At the r2SCAN with semicore states level, an O atom (bonded to 1 Ga and 2 Zn at 1.78 to 1.95 Å) in amorphous Ga-Zn-O with Ga:Zn = 1:1 (defect-free quenched configuration #4) (remark: such values missed their lab check; a learned potential made the glass) shows a ¹⁷O quadrupole coupling C_Q (eQV_zz/h) of 5.11 MHz.
At the r2SCAN+rVV10 level, the etch step (*Ge)3Ge(NH2) + H2O(g) → (*Ge)2Ge(NH2)(OH) + *GeH (H2O breaking the Ge-Ge back bond) on H/Ge(111) at a coverage of one H on every top-layer Ge atom (lateral cell size: 1.25 nm²) shows a final-state length of the newly formed Ge–O bond of 1.81 Å and a final-state length of the newly formed Ge–H bond of 1.54 Å.
At the harmonic transition-state theory on rev-vdW-DF2 level, the elementary step *SiH$_{4}$ → *SiH$_{3}$ + *H on Si-terminated C54-TiSi$_{2}$(111) in the presence of 10.3 preadsorbed CH$_{3}$ per nm² (periodic surface cell of 1.36 square nanometres) (remark: this method missed its lab check on clean surfaces' barriers; the layer has a lower arrangement that the search missed; the surface itself rearranges; may include a further rebuilding of the surface) shows a log10(reaction probability per collision from the gas) at 300 °C, site blocking by the layer ignored of -9.5.
At the binary-encounter-Bethe (BEB) theory on G0W0 levels//ωB97X-D3(BJ) level, gaseous RhHCl (name: chlorohydridorhodium) (remark: not checked against measurements) shows an electron-impact total ionization cross section (TICS) at 10 eV of 0.119 Å², an electron-impact total ionization cross section (TICS) at 12 eV of 0.800 Å², an electron-impact total ionization cross section (TICS) at 15 eV of 2.52 Å², an electron-impact total ionization cross section (TICS) at 20 eV of 5.00 Å², an electron-impact total ionization cross section (TICS) at 30 eV of 8.03 Å² and an electron-impact total ionization cross section (TICS) at 50 eV of 10.3 Å².
At the level of a mean-field microkinetic model on RPBE//rev-vdW-DF2 (worse than guessing on published processes), thermal atomic layer deposition of nickel on Ni(111) from nickel acetylacetonate (Ni(acac)2) and CH$_{3}$OH (doses: 10 Pa for 2 s then 100 Pa for 10 s, with 5 s purges, acac: acetylacetonate) (remark: this model missed its lab check; the model has no sink for the precursor's carbon, so any that stays limits growth; no growth of Ni; that may be false, as this functional puts deposition too far uphill) shows a net GPC (Ni, 100 °C) of 0.00 atoms/nm², a net GPC (Ni, 200 °C) of 0.00 atoms/nm², a net GPC (Ni, 300 °C) of 0.00 atoms/nm² and a net GPC (Ni, 400 °C) of 0.00 atoms/nm².
At the r2SCAN+rVV10//rev-vdW-DF2 level, the elementary step SiH$_{3}$N(CH$_{3}$)$_{2}$* → SiH$_{2}$N(CH$_{3}$)$_{2}$* + H* on the Si termination of TaSi$_{2}$(10$\bar{1}$2) at 6.5 nm⁻² I precoverage (periodic surface cell of 1.53 square nanometres) (remark: the same calculation in rev-vdW-DF2 missed its lab check on clean surfaces' barriers; the surface itself rearranges; the search may have missed a lower arrangement of the layer) shows an energy of the activated complex relative to the reactant in the gas phase of 1.47 eV.
At the LDA level, a P-stacked bilayer of GaSe-type AlS on the sliding path AbbA/BccB → AbbA/CaaC (anion positions in capital letters, lowest atomic plane first) (remark: not checked against measurements) shows a Frenkel-Kontorova shear soliton energy of 0.635 eV/nm, a tensile-type domain boundary energy (Frenkel-Kontorova) of 1.039 eV/nm and a width of a tensile domain wall in the Frenkel–Kontorova model of 7.46 nm.
At the HSE06 on r2SCAN+rVV10 geometries level, a bilayer of SnSSe (Se-Sn-S from the bottom) on ZrSe2 in AbC BaC stacking (sites lettered from the bottom, anions in capitals, strained to a common lattice) (remark: not checked against measurements) shows a calculated band-gap energy of 1.01 eV.
At the harmonic transition-state theory on optB88-vdW//rev-vdW-DF2 level, the reaction chd* → cyclo[CH2CHCHCHCHCH]* + H* on Ru(0001) precovered with 1.9 (MeCp) per nm² (1.59 nm² cell, chd: 1,3-cyclohexadiene) (remark: the same calculation in rev-vdW-DF2 missed its lab check on clean surfaces' barriers; any barrier to entering the layer is left out; may be too fast, as any rise to the separated fragments isn't counted) shows a log10(reaction probability per collision from the gas) at 300 °C, site blocking by the layer ignored of 0.0.
At the RPBE//rev-vdW-DF2 level, OH adsorbed on Mo(110) with a precoverage of 2.9 (CH$_{3}$)$_{3}$CN nm⁻² (periodic surface cell of 1.75 square nanometres) (remark: the same calculation in rev-vdW-DF2 missed its lab check on clean surfaces) shows a formation energy referenced to gas-phase H$_{2}$O and H$_{2}$ of -0.65 eV.
According to ωB97M-V/SMD//B3LYP-D4, the second intermediate along the pathway by which HF breaks the Al–P bond of AlCl2(H2O)-PH2 (a cluster representing AlP) in water (3 further explicit waters, etchant at 1 mol/L, a path on which the metal first binds the new group; at this point: with the bond whole and a new group other than water on the metal) has a Wiberg bond order (WBO) of the aluminum–phosphorus bond to the leaving group of 0.43, an IAO atomic charge at the Al centre of 1.13 e, a charge of the departing P atom in the intrinsic atomic orbital basis of 0.22 e and a Wiberg bond index (WBI) for the new Al-F bond of 0.46.
At the r2SCAN+rVV10//rev-vdW-DF2 level, the splitting of Co(CO)$_{3}$(NO)* into Co(CO)$_{2}$(NO)* and CO* on the silicon-terminated (111) face of CoSi$_{2}$ already carrying 5.4 adsorbed cobalt atoms per square nanometer (periodic surface cell of 1.12 square nanometres) (remark: the same calculation in rev-vdW-DF2 missed its lab check on clean surfaces' barriers; may include the slab's own magnetism; an adsorbed state may be short-lived; it may split as it lands; no saddle was found on the path; the top lies below the separated reactants or products) shows a peak energy of the proposed reaction pathway with respect to the adsorbed reactant of -0.03 eV.